First-principles data

A surface Ni atom (bonded to 6 Al and 4 Ni, and to O of the adsorbate; 0.2 Å below the adsorbate-free surface's top heavy atom) beside reacted CO2 (split into O (on Al and Ni) and CO (on Ni)) on pristine NiAl (110) facet (adsorption density 1.08 nm⁻²) was studied in r2SCAN ΔSCF on r2SCAN+rVV10 geometries (remark: its lab check passed, but had no case like this; other products may be lower), where its binding energy of the Ni 2p3/2 photoemission line (zero at the Fermi level, calibrated using one measured line) equals 852.49 eV, its EB(Ni 2p3/2) − EB(substrate Ni 2p3/2) equals -0.38 eV, its initial-state term of ΔEB(Ni 2p3/2) relative to the substrate line equals -0.08 eV and its ΔBE_final(Ni 2p3/2) vs. substrate peak equals -0.30 eV.
A Ni atom (in C3NiO3; bonded to 3 C, and to Si and 2 Ni of the surface) of reacted Ni(CO)4 (split into C3NiO3 (on Ni and Si) and CO (on Ni)) on clean NiSi(010) surface (indexed in Pnma with b as the shortest axis) (adsorption density 0.89 nm⁻²) was studied in RPBE ΔSCF on r2SCAN+rVV10 geometries (remark: its lab check passed, but had no case like this; the thin slab distorts; the surface is metastable, as it has a lower form; its calibration, in a metal, may not carry over; other products may be lower; less sure for a transition metal in a compound), where its binding energy of the Ni 2p3/2 photoemission line (zero at the Fermi level, calibrated using one measured line) equals 854.15 eV.